Computed values

1. Ca2HfZrO6 (P4/mmm): MACE-MPA-0 (machine-learned potential) lowest optical phonon at the zone centre (negative if imaginary) -158.6 cm⁻¹